Calculated properties

Calculations on B1 ScN with DFT-PBEsol yield a density of states within about 0.2 eV of the Fermi level of 0.031 states/eV per atom, a shear modulus (Hill average) of 166.4 GPa, a Young's modulus (Hill average) of 396.4 GPa, an elastic constant C11 of 429.4 GPa, an elastic constant C12 of 106.4 GPa and an elastic constant C44 of 169.7 GPa.
With DFT (LDA), we obtain for SrCaCu2 (space group Fm-3m) a density of states within about 0.2 eV of the Fermi level of 0.723 states/eV per atom and a mean Fermi velocity of 5.519 10⁵ m/s.
With DFT-r2SCAN, we obtain for Pt4Ag (space group I4/m) (remark: without LO-TO splitting) a top optical phonon of 188 cm⁻¹.
Calculations on ordered SrS₀.₅Te₀.₅ (space group R3̄m) with DFT-HSE06 yield a calculated smallest direct gap of 3.119 eV.
Calculations on intermetallic V₅TaIr₂ (space group P4̄m2) with AM05 yield a density of states within about 0.2 eV of the Fermi level of 0.686 states/eV per atom.
Calculations on Ba4SSe3 (space group Cmmm) (+2.4% biaxial strain in the (100) plane) with PET-OMAD-S+D3(BJ) (machine-learned potential) yield a volume of 34.1 Å³ per atom.
Calculations on CuAgZnGeS₄ (space group I4̄) (applied [110]–[001] shear of +1.12%) with PET-OMAD-S (machine-learned potential) yield a lowest optical phonon at the zone centre (negative if imaginary) of 59.88 cm⁻¹.
Calculations on the vanadium molybdenum nitride V₄Mo₂N₃ (space group C2) with PET-OMat-S (machine-learned potential) yield an energy of formation of -0.80 eV per atom.